First-principles data

We ran optB88-vdW//rev-vdW-DF2 on SiH$_2$I$_2$ on Ru/Si-terminated RuSi(110) (CsCl type) with 12.3 F/nm² precoverage (in-plane cell area 0.97 nm²) (remark: the same calculation in rev-vdW-DF2 missed its lab check on clean surfaces; the surface itself rearranges; the layer rearranges into a lower form than its reference; an adsorbed state may be short-lived; it may split as it lands; the layer has a lower arrangement that the search missed; may include a further rebuilding of the surface) and found that its binding energy to the surface (negative if bound) is -0.80 eV.

We ran RPBE//rev-vdW-DF2 on PF3 adsorbed on Si-terminated IrSi(011) (axes b < a < c) precovered with 10.2 P per nm² (1.57 nm² cell) (remark: the same calculation in rev-vdW-DF2 missed its lab check on clean surfaces; the surface itself rearranges; the layer rearranges into a higher form than its reference, and a lower one may exist) and found that its binding energy to the surface (negative if bound) is 0.36 eV and its ΔE$_{ads}$ relative to the clean surface (positive = weaker adsorption) is 1.07 eV.

When MgCp2 adsorbed on Si(100)-(2×1), with one F on each dimer atom (molecular adsorbate, areal density 0.85 nm⁻²) is calculated with rev-vdW-DF2//r²SCAN+rVV10 (remark: not checked against measurements), the ΔE$_{ads}$ (negative means binding) is -0.32 eV.

When SiH$_4$ adsorbed on the Mo(321) surface precovered with 7.2 × 10^14 Cl atoms/cm² (in-plane cell area 1.11 nm²) is calculated with r²SCAN+rVV10//rev-vdW-DF2 (remark: the same calculation in rev-vdW-DF2 missed its lab check on clean surfaces; an adsorbed state may be short-lived; it may split as it lands), the binding energy to the surface (negative if bound) is -1.12 eV.

We ran rev-vdW-DF2//r²SCAN+rVV10 on H$_2$ on hydroxylated bixbyite Y$_2$O$_3$(111) with 3.1 bridging OH per nm² (molecular adsorbate, areal density 0.52 nm⁻²) (remark: not checked against measurements) and found that its ΔE$_{ads}$ (negative means binding) is -0.10 eV.

When acetic acid adsorbed on bare amorphous Al2O3 (coverage 0.90 per nm², intact) is calculated with ωB97M-V//r²SCAN+rVV10 (remark: not checked against measurements; one small patch, and a learned potential made the glass; at best metastable, as a reacted form is lower in r2SCAN+rVV10), the ΔE$_{ads}$ (negative means binding) is -1.87 eV.

When H$_2$/CH-covered tetragonal WSi$_2$(112) (Si-terminated, 4.8 CH/nm²) (in-plane cell area 1.24 nm²) is calculated with r²SCAN+rVV10//rev-vdW-DF2 (remark: the same calculation in rev-vdW-DF2 missed its lab check on clean surfaces; the surface itself rearranges), the binding energy to the surface (negative if bound) is -0.08 eV and the ΔE$_{ads}$ relative to the clean surface (positive = weaker adsorption) is -0.02 eV.

When SiH$_3$CH$_3$/PtSi(011) (b < a < c setting, Si-terminated) with 6.3 Cl/nm² preadsorbed (in-plane cell area 1.58 nm²) is calculated with r²SCAN+rVV10//rev-vdW-DF2 (remark: the same calculation in rev-vdW-DF2 missed its lab check on clean surfaces; the surface itself rearranges), the binding energy to the surface (negative if bound) is -0.23 eV and the ΔE$_{ads}$ relative to the clean surface (positive = weaker adsorption) is 0.09 eV.